DFT results

## hexagonal BaPd6As4 in P-6m2
DFT-r2SCAN results
Pd–As nearest-neighbor distance: 2.54 Å
Ba–As nearest-neighbor distance: 3.23 Å

## tetragonal Mn5B3 in I4/mcm
DFT-r2SCAN results
ħω_p: 2.86 eV
RMS Fermi velocity: 2.65 ×10⁵ m/s
figure of merit ρ0λ: 17.7 ×10⁻¹⁶ Ω m²
lowest Drude plasma frequency: 2.56 eV
ħω_p (max): 3.38 eV
ρλ along the most favorable axis: 13.3 ×10⁻¹⁶ Ω m²

## NiPtTe4 in P2/m
r²SCAN+rVV10 results
electronic DOS at the Fermi energy: 0.48 per eV per atom

## C14H19IN2 in P-1
r²SCAN+rVV10 results
mean atomic volume: 9.5 Å³/atom

## monoclinic BaAg2SiTeS3 in Cm
r²SCAN+rVV10 results
hole eff. mass (13° from [101]): 0.38 m_0
b-axis hole mass mh,b: 0.49 m_0
hole eff. mass (5° from [10−1]): 0.79 m_0

## orthorhombic V3O5F in Pmn21
DFT-HSE06 results
maximum magnitude of the atomic-sphere moment μ(V): 1.44 Bohr magnetons

## trigonal LaAg8Sn3 in P3m1
DFT-r2SCAN results
CIE 1976 lightness: 87
a* coordinate in CIELAB color space: 2
b* coordinate in CIELAB colour space: 2
C*ab: 3

## MgMo2O2(PO4)2 in P-1
r²SCAN+U results
magnetic moment per atom: 0.00 μ_B/atom